Simulation summary

Formula & Symmetry & Method & Remark & Magnetic moment per atom [μ_B/atom] \\
\hline
SbIO6 & P312 & r2SCAN+rVV10 & - & 0.00 \\
AlLa3Mg3Ni2 & P-62m, #189 & r2SCAN & - & 0.00 \\
InS3Si & C2/m, #12 & HSE06+D3 & - & 0.00 \\
BiF3 & Pnma & r2SCAN & - & 0.00 \\
BaCa2Pt3 & Cmcm, #63 & r2SCAN+rVV10 & - & 0.00 \\
Li2UO4 (lithium monouranate) & Cmce, #64 & r2SCAN & - & 0.00 \\
MgCu2-type BaRh2 & - & PBE & - & 0.00 \\
monoclinic silicon monoarsenide & C2/m, #12 & HSE06+D3 & - & 0.00 \\
C6Ca2Mg3O18Rb2 & R-3, #148 & HSE06+D3 & - & 0.00 \\
Pd2TlPb4Bi & Cc & r2SCAN+rVV10 & - & 0.00 \\
hexagonal lithium potassium sulphate & - & r2SCAN & - & 0.00 \\
C2CoSm & Amm2, #38 & r2SCAN & 4f moments left out & 0.00 \\
UMg2Ru2 & I4/mmm & r2SCAN & - & 0.00 \\
Ti3SnN2 & P63/mmc & r2SCAN & - & 0.00 \\
CuN2P & I-42d, #122 & r2SCAN & - & 0.00 \\
CuTcO4 & P-43m & r2SCAN & - & 0.00 \\
AgV2SbO8 & C2/m & LDA & - & 0.00 \\
AlF2H & Cc, #9 & r2SCAN & - & 0.00 \\
AlNbNi2 & Fm-3m, #225 & r2SCAN & - & 0.00 \\
GeTh2 & I4/mcm, #140 & r2SCAN & - & 0.00 \\
DyZrGa6 & Fm-3m & BEEF-vdW & 4f moments left out & 0.00 \\
BiLiRh & F-43m, #216 & r2SCAN+rVV10 & - & 0.00 \\
NaO6TeV & P3, #143 & r2SCAN+U & - & 0.00 \\
BaNi2Si2 & I4/mmm, #139 & PBE & - & 0.00 \\
RbPd2P2 & Cmmm & r2SCAN & - & 0.00 \\
Ni3SnTbZn & R3m, #160 & PBEsol & 4f moments left out & 0.00 \\
IrZn2 & Cmcm & PBEsol & - & 0.00 \\
BiGaO3 & R-3, #148 & r2SCAN+rVV10 & - & 0.00 \\
Cu2CdI4 & I-42m & optB86b-vdW & - & 0.00 \\
BaS3Th & Pnma, #62 & r2SCAN+rVV10 & - & 0.00 \\
CaTeO4 (calcium tellurate) & P2/c, #13 & r2SCAN & - & 0.00 \\
Ce4Rh5Sr & Cmcm, #63 & PBE & - & 0.00 \\